Calculated properties

triclinic MnHgC₄N₄S₄ (P1) was studied in r2SCAN+rVV10, where its highest spin moment of any atom equals 4.121 μB.

Within HISS, the (101) surface plane of tetragonal Cr₂CoB₂ (P4/mbm) (5.2 Å thick film) is found to have a highest spin moment of any atom of 3.508 μB.

The (010) surface of Ga2V2O7 (C2/m) (4.3 Å film) was studied in GGA-PBEsol, where its highest spin moment of any atom equals 0.644 μB.

H3CuZnO3Cl (P21/m) was studied in GGA-PBEsol, where its highest spin moment of any atom equals 0.626 μB.

Within rVV10, Te on the Br site (site 2 of 2) in monoclinic FeZrBr₆ (C2/m) (sublattice concentration 1/24) (remark: doubtful: the run may have ended in a false, metastable or unconverged electronic or spin state) is found to have a highest spin moment of any atom of 3.465 μB.

Within GGA-PBEsol, Gd2Ge2O7 (P1) is found to have a highest spin moment of any atom of 6.879 μB.

Within r²SCAN, rhombohedral CsCrSe₂ (R3̄m) is found to have a highest spin moment of any atom of 3.162 μB.

N on the O site (site 2 of 9) in triclinic US₂O₉ (P1̄) (doped with 5.56% nitrogen) was studied in GGA-PBEsol (remark: doubtful: the result may have an error that comes from the set-up or the analysis), where its highest spin moment of any atom equals 0.393 μB.